Simulation summary

Compound, Space group, System, Method, Remark, Result
amorphous Ga-Zn-O with Ga:Zn = 1:2, -, "Zn atom (bonded to 4 O at 1.93 to 2.01 Å), pristine structure from quench run 2", HSE06 on r2SCAN geometries, such values missed their lab check; a learned potential made the glass, electric quadrupole interaction constant C_Q(⁶⁷Zn) 26.7 MHz
Si(110) surface with all other surface sites capped by H, -, "reaction GeCl4(g) → GeCl3* + Cl* (dissociative adsorption) at two top atoms that surface each other across a trough (bare Si and bare Si), surface supercell of 1.25 nm²", transition-state theory on HSE06-D3(BJ)//r2SCAN+rVV10, r2SCAN+rVV10 missed its lab check on barriers, "lg(k/s⁻¹), adsorbed state → TS, at 1000 °C 12.5"
alpha-quartz SiO2, P3221, "Ir on the Si site, charge -3, spin 1, about C1 symmetry, nucleus: O with 1 Si at 1.69 Å and 1 Ir at 1.91 Å, part of the defect, 1.91 Å from the atom with the most spin", HSE06, the ground state is unsure, isotropic hyperfine parameter a for ¹⁷O -8.94 MHz; ¹⁷O dipolar hyperfine coupling T (A∥ = a_iso + 2T) -14.5 MHz; atomic spin population (Voronoi partitioning) 0.192 electrons; s contribution to the site's PAW-sphere spin magnetisation 0.003 electrons; p contribution to the site's PAW-sphere spin magnetisation 0.147 electrons
titanium silicide (TiSi2), Fddd, "C54 crystal, b axis shortest and c longest, [100](001) shear loading, all stresses but the applied shear relaxed", r2SCAN, -, volume strain ε_V under 1.4% applied shear strain 0.0 %; volume strain ε_V under 3.5% applied shear strain 0.0 %; volume strain ε_V under 7% applied shear strain 0.0 %; volume strain ε_V under 10.5% applied shear strain 0.0 %; volume strain ε_V under 14% applied shear strain 0.0 %; volume strain ε_V under 17.5% applied shear strain 0.0 %
free pair of neutral manganese and thallium atoms, -, most stable electronic state found, scalar-relativistic r2SCAN, -, ΔE from the lowest to the next-lowest electronic configuration found at R = 1 Å 0.21 eV; ΔE from the lowest to the next-lowest electronic configuration found at R = 1.1 Å 0.04 eV; ΔE from the lowest to the next-lowest electronic configuration found at R = 1.2 Å 0.27 eV; ΔE from the lowest to the next-lowest electronic configuration found at R = 1.3 Å 0.04 eV; ΔE from the lowest to the next-lowest electronic configuration found at R = 1.4 Å 0.31 eV; ΔE from the lowest to the next-lowest electronic configuration found at R = 1.5 Å 0.21 eV
perovskite BaTiO3 with 2 Y substituting for Ti and 1 O vacancy per 8 formula units, -, "most stable configuration found, fully relaxed, P1 symmetry, pseudocubic a ≤ b ≤ c, clamped single-domain values at 0 K", PBEsol, the same calculation in r2SCAN+rVV10 missed its lab check, "large-signal ε_r (E ∥ c, ±1 MV/cm) 29.2; field-induced polarization at 1 MV/cm along c (stiffer field polarity) 2.43 μC/cm2; electrostatic energy density stored under a c-axis field of 1 MV/cm in the stiffer sense 1.21 J/cm³; induced polarization at 1 MV/cm in the softer direction along the c axis 2.56 μC/cm2; volumetric energy density stored on charging to 1 MV/cm along c with the softer bias polarity 1.29 J/cm³"
the aqueous cleavage of the Si-O bond of Si(OSiH3)2(OH)-OSiH3 (a cluster model of SiO2) by water (helped by H2SO4), -, "3 further explicit waters, etchant at 1 mol/L, its parts already together, associative path", r2SCAN-D4/SMD//B3LYP-D4, this method missed its lab check, G(reactant complex) − G(separated reactants) at 25 °C 26.9 kJ mol⁻¹; Gibbs free energy of the first transition state (Si-O bond formation) relative to the separated reactants at 25 °C 73.3 kJ mol⁻¹; Gibbs free energy of the first intermediate (adduct) relative to the separated reactants at 25 °C 68.4 kJ mol⁻¹; free energy of intermediate 2 (an adduct) with respect to the isolated reactants at 25 °C 65.3 kJ mol⁻¹; Gibbs free energy of TS3 (Si-O bond cleavage and H transfer) relative to the separated reactants at 25 °C 67.9 kJ mol⁻¹; Gibbs free energy of the product complex relative to the separated reactants at 25 °C 37.6 kJ mol⁻¹
clean wz-ZnO(10-10) surface, -, "N atom (in C2H6N; bonded to 2 C, and to 2 Zn of the surface) of the adsorbed product of the step SiMe3(NMe2) → SiMe3* + NMe2*, at a coverage of 0.75/nm²", r2SCAN+rVV10, the product may have lower forms, bonded N–C distance 1.47 angstrom; shortest N–Zn_surf bond distance 2.05 angstrom; distance from N to the farthest surface Zn atom bonded to it 2.07 angstrom; vertical position with respect to the top non-H surface atom prior to adsorption 1.6 angstrom
amorphous Ga-Zn-O with Ga:Zn = 1:1, -, "Zn atom (bonded to 4 O; 2.62 Å from the defect) at interstitial H (charge -1; as H on metal; nearest metals Zn at 1.6 Å, Ga at 2.6 Å, Zn at 2.6 Å, Zn at 3.0 Å and Ga at 3.1 Å)", r2SCAN, "not checked against measurements; a learned potential made the glass; usually not the lowest form at this charge; without the cell's charged background, about 0.2 eV higher per unit of positive charge; with the core hole its sign may differ", Zn 1s BE shift (initial state only) vs. mean Zn BE of the defect-free film 0.08 eV; initial-state Zn 1s core-level shift (CLS) from the same atom's binding energy in the pristine structure -0.03 eV
the gas-phase ion-pair formation e⁻ + SiF2(OiPr) → SiF2⁻ + OiPr⁺ (rearranged) + e⁻, -, -, r2SCAN-D4//ωB97X-D3(BJ), not checked against measurements, minimum energy thermochemically required for the reaction at 0 K 8.25 eV
an isolated pair of neutral Co and Sr atoms, -, "lowest electronic state found, relative to the separate atoms", scalar-relativistic Hartree-Fock, not checked against measurements, interatomic potential energy U(r) at r = 1.2 Å 45.57 eV; interatomic potential energy U(r) at r = 1.3 Å 31.01 eV; interatomic potential energy U(r) at r = 1.4 Å 22.08 eV; interatomic potential energy U(r) at r = 1.5 Å 16.00 eV; interatomic potential energy U(r) at r = 1.6 Å 12.06 eV; interatomic potential energy U(r) at r = 1.8 Å 7.483 eV
reaction cyclo[C(CH3)CHC(CH3)OSiO]* → SiOC(CH3)(CHC(CH3)(O))* on Rh(111), -, -, r2SCAN+rVV10//rev-vdW-DF2, the same calculation in rev-vdW-DF2 missed its lab check; the slab's lower magnetic state isn't used, "intrinsic activation energy of the surface step, from the adsorbed reactant 0.27 eV"
"H interstitial (H_i) near the interface, o-Hf0.5Zr0.5O2(100) on a-SiO2", -, "2.7 Å from interface 2 in a-SiO2, bonded to 1 O for q = +1 and to 1 Si + 1 Zr for q = -1", HISS, one site in one model; its depth differs with its charge; the same calculation in HSE06 missed its lab check, defect charge transition energy (+1/-1) above the valence band edge of orthorhombic Hf0.5Zr0.5O2 5.11 eV
Mo, Im-3m, "atomic N_ads on the (110) face, unreconstructed vicinal (5 4 -1) surface, steps along [1-11], terrace width 11.5 Å, one N per 8.1 Å of step length, N at a mid-terrace site coordinated to 3 terrace Mo", PBEsol, converged only to about 0.04 eV, work function change relative to the clean surface 0.08 eV
amorphous In-Ga-Zn oxide (In:Ga:Zn = 2:1:1), -, "O atom (bonded to 3 In and 1 Zn; to 3 In without the defect; 3.74 Å from the defect) at an O vacancy holding two H (charge 0; as two H on metals; the missing O was bonded to 1 In, 1 Ga and 2 Zn; nearest metals In at 1.9 Å, Ga at 2.0 Å, Zn at 2.1 Å, Zn at 2.2 Å and Zn at 3.6 Å)", r2SCAN, such values missed their lab check; a learned potential made the glass, ¹⁷O quadrupole coupling C_Q (eQV_zz/h) 4.07 MHz; asymmetry parameter of the nuclear quadrupole interaction 0.53
"Mo(110) (bare) versus SiOCH, represented by methylated amorphous SiO2 with 2.8 Si–CH3 and 1.4 OH per nm²", -, "initial uptake of bis(ethylcyclopentadienyl)ruthenium after the inhibitor 3-hexyne (100 Pa; a full layer wherever it stays), partial pressure of the precursor: 10 Pa", transition-state theory on r2SCAN+rVV10 (no better than guessing on published processes), "this method missed its lab check on sticking probabilities; first steps on ideal surfaces, not a film's selectivity; one patch of a glass that a learned potential made; the limits are for a further step that takes 1 s or no time; the slab may have a lower form; this approach missed its lab check on selectivity; uptake on Mo(110) is rough; uptake on SiOCH may be too high", "lower limit of log10 of the uptake-rate ratio Mo(110)/SiOCH at 150 °C 0.8; upper bound on log10 of the uptake-rate ratio, Mo(110) to SiOCH, at 150 °C 4.7"
gas-phase reaction SiH3(CH2tBu) → SiH3 + CH2tBu, -, -, r2SCAN-D4//PBE0-D3(BJ), -, bond dissociation energy at 298 K (as an enthalpy) 323.8 kJ mol⁻¹
free pair of neutral calcium and hafnium atoms, -, "lowest electronic state found, relative to the separated-atom limit", scalar-relativistic r2SCAN, "not checked against measurements; lacks spin-orbit coupling, which matters here", interatomic potential energy U(r) at r = 1 Å 139.8 eV; interatomic potential energy U(r) at r = 1.1 Å 90.94 eV; interatomic potential energy U(r) at r = 1.2 Å 59.73 eV; interatomic potential energy U(r) at r = 1.3 Å 39.68 eV; interatomic potential energy U(r) at r = 1.4 Å 26.44 eV; interatomic potential energy U(r) at r = 1.5 Å 17.60 eV
wurtzite AlN, P63mc, "Se on the N site, in the q = -1 charge state", r2SCAN, -, nearest-neighbor Se–Al distance (2 Al atoms) 2.27 angstrom; spring constant along the Se–Al axis for each of the 2 nearest Al atoms 10.8 eV/Å²; separation between selenium and its 3rd closest neighbouring aluminum atom 2.32 angstrom; spring constant for stretching between selenium and the 3rd closest aluminum atom 8.4 eV/Å²; interatomic distance r(Se–Al) to the 4th closest Al atom 2.41 angstrom; k_stretch(Se–Al) for the 4th nearest Al 5.3 eV/Å²
gaseous BMe3(NCMe), -, name: (acetonitrile)trimethylboron, ωB97M-V without VV10//ωB97X-D3(BJ), -, magnitude of the dipole moment 7.33 D
gas-phase abstraction Pt(MeCp)(CH3)3 + H → Pt(MeCp)(CH2)(CH3)2 + H2, -, -, PW6B95-D3(BJ)//ωB97X-D3(BJ), the same calculation in ωB97M-V missed its lab check on activation energies, enthalpy barrier at 298 K with respect to the free reactants on the doublet potential energy surface 18.4 kJ mol⁻¹
gaseous Zn(OSiMe3), -, name: (trimethylsiloxo)zinc, ωB97M-V//ωB97X-D3(BJ), -, zinc 4s content of the orbital vacated by vertical electron removal 67 %; oxygen 2p content of the orbital vacated by vertical electron removal 16 %; residual weight of the vertically ionized orbital after projecting out the occupied free-atom shells 12 %; RMS radius of the vertically ionized orbital 1.9 angstrom
gas-phase dissociation B(allyl)Me2 → B(allyl)Me + CH3, -, -, PBE0-D3(BJ)//ωB97X-D3(BJ), not checked against measurements, bond dissociation energy (BDE) at 0 K 3.41 eV
C, P63/mmc, "graphitic lattice, stretched along [2-1-10], otherwise stress-free", r2SCAN+rVV10, -, volume change at 15% tensile strain 12.7 %; volume change at 17.5% tensile strain 14.6 %; volume change at 18.8% tensile strain 15.4 %; volume change at 19.4% tensile strain 15.6 %; volume change at 20% tensile strain 16.6 %; volume change at 22.5% tensile strain 18.6 %